Calculated properties

r²SCAN predicts that CuScSi [P2_1/m] has a Sc 3d projected DOS at the Fermi level (states/eV per Sc atom) of 0.24, a Cu 3d projected DOS at the Fermi level (states/eV per Cu atom) of 0.033 and a Si 3p projected DOS at the Fermi level (states/eV per Si atom) of 0.072.

r²SCAN gives Ag4Ce3Ge4 [Immm] a Ce 5d projected DOS at the Fermi level (states/eV per Ce atom) of 0.43, a Ce 4f projected DOS at the Fermi level (states/eV per Ce atom) of 0.68, an Ag 4d projected DOS at the Fermi level (states/eV per Ag atom) of 0.061, a Ge 4s projected DOS at the Fermi level (states/eV per Ge atom) of 0.014 and a Ge 4p projected DOS at the Fermi level (states/eV per Ge atom) of 0.25.